When AlCl3 adsorbate on dimerized Si0.5Ge0.5(100), 2×1 reconstruction, every dimer atom carrying exactly one H (undissociated, 0.82 molecules/nm²) is calculated with r²SCAN+rVV10 (remark: one random arrangement of the alloy), the net Bader charge on the adsorbate is -0.03 e and the vacuum level shift on adsorption is 0.77 eV.